| formula | space group | functional | effective mass of electrons along the crystallographic b axis [m0] | electron m* (∥ c) [m0] | electron effective mass along [100] [m0] |
|---|---|---|---|---|---|
| NaCuTiO3 | Pnma | r2SCAN | 2.0 | 13 | 45 |